Simulation summary

the gas-phase dissociative ionization e⁻ + 1-C4F8 → C2F5⁺ + C2F3 + 2 e⁻ (parent molecule: octafluoro-1-butene) was studied in PBE0-D3(BJ)//ωB97X-D3(BJ), where its thermochemical onset at 0 K equals 13.66 eV.